Simulation summary

We ran DD-r2SCAN on an interstitial carbon atom in AlN (net magnetization 1 μB (q = -1), 0 μB (q = -2), metastable geometry for q = -2) (remark: such values missed their lab check) and found that its emission linewidth at 0 K for hole capture by the -2 charge state is 0.58 eV.

When a rhodium dopant on a gallium site in GaN (μ_tot(q = +1) = 1 μB, μ_tot(q = 0) = 2 μB) is calculated with HISS (remark: such values missed their lab check), the luminescence band width at 0 K for capture of an electron by the defect with charge +1 is 0.50 eV and the emission linewidth at 0 K for hole capture by the 0 charge state is 0.43 eV.

When a nickel dopant on a hafnium site in monoclinic HfO2 [P21/c] (μ_tot(q = 0) = 2 μB, μ_tot(q = -1) = 1 μB) is calculated with HISS (remark: the spin is unsure; a lower electronic state was found; such values missed their lab check), the luminescence band width at 0 K for capture of an electron by the defect with charge 0 is 0.54 eV.

When Te on O's site in beta-Ga2O3 [C2/m] (on the O site with 3 Ga neighbours at a mean 1.91 Å, net spin 1 μB at charge +1 and 0 μB at charge 0) is calculated with HSE06 (remark: one charge is never the lowest (negative U); such values missed their lab check), the luminescence band width at 0 K for capture of an electron by the defect with charge +1 is 0.47 eV.

We ran HSE06 on a selenium-vacancy complex in Si (μ_tot(q = 0) = 2 μB, μ_tot(q = -1) = 1 μB) (remark: the spin is unsure; such values missed their lab check) and found that its emission linewidth at 0 K for hole capture by the -1 charge state is 0.14 eV.

When a cadmium dopant on a silicon site in β-Si3N4 [P63/m] (μ_tot(q = -1) = 1 μB, μ_tot(q = -2) = 0 μB) is calculated with HISS (remark: such values missed their lab check), the luminescence band width at 0 K for capture of an electron by the defect with charge -1 is 0.63 eV and the emission linewidth at 0 K for hole capture by the -2 charge state is 0.58 eV.

We ran HSE06 on a vacancy of C next to a vacancy of Si in 4H-SiC [P63mc] (on the hexagonal site of C and the quasi-cubic site of Si, net spin 0 μB at charge -2 and 1 μB at charge -3) (remark: such values missed their lab check) and found that its emission linewidth at 0 K for hole capture by the -3 charge state is 0.36 eV.

When an oxygen–zinc divacancy in monoclinic ZnGaInO4 [P2/m] (no cation disorder, O site with first shell of 2 Ga + 2 Zn at mean distance 1.99 Å, net spin moment 1 μB in charge state +1 and 0 μB in charge state 0) is calculated with DD-r2SCAN (remark: one charge is never the lowest (negative U); such values missed their lab check), the luminescence band width at 0 K for capture of an electron by the defect with charge +1 is 0.52 eV.